## Li3IrH4 in Cmcm
r2SCAN shifted to the HSE06 gap results
onset of direct absorption at 10 per μm: 0.77 eV
efficiency of an ideal solar cell 0.5 μm thick by direct absorption: 20.7 %